- moganite (SiO₂) (space group C2/c, no. 15), interstitial copper (Cuᵢ): r2SCAN with HSE06 band edges reorganization energy for hole capture by the q = -1 defect 1.41 eV, luminescence band width at room temperature for capture of a hole by the defect with charge -1 0.79 eV
- ZnSe, interstitial titanium (Tiᵢ): DD-RSH-CAM (remark: further charges may be stable) reorganization energy for hole capture by the q = +1 defect 0.27 eV, average phonon energy ⟨ħω⟩ for hole trapping at a defect of charge +1 26 meV, luminescence band width at room temperature for capture of a hole by the defect with charge +1 0.29 eV
- rhombohedral LiNbO₃ (space group R3c, no. 161), chromium on the lithium site (Cr_Li): DD-RSH-CAM (remark: further charges may be stable) lattice relaxation energy for electron capture by the +3 charge state 1.27 eV, lower limit on the Huang–Rhys factor for electron capture by a center of charge +3 15.3, classical barrier for nonradiative electron capture in the +3 charge state 2.48 eV
- tetragonal Mg₂TiO₄, aluminum on the titanium site (Al_Ti): r2SCAN with HSE06 band edges lattice relaxation energy for electron capture by the 0 charge state 1.41 eV
- CaAl2Si2-type BaMg2As2 (space group P-3m1), Ba vacancy: r2SCAN+rVV10 with HSE06 band edges (remark: further charges may be stable) lattice relaxation energy for electron capture by the -1 charge state 0.32 eV, mean energy of the phonons coupled to electron capture by a center of charge -1 26 meV, lower limit on the Huang–Rhys factor for electron capture by a center of charge -1 12.4, classical barrier for nonradiative electron capture in the -1 charge state 0.55 eV, luminescence peak if a centre of charge -1 captures an electron radiatively 0.84 eV, emission FWHM at room temperature for electron capture in charge state -1 0.31 eV
- monoclinic HfO₂ (space group P2₁/c, no. 14), scandium on the hafnium site (Sc_Hf): r2SCAN with HSE06 band edges lattice relaxation energy for electron capture by the 0 charge state 1.07 eV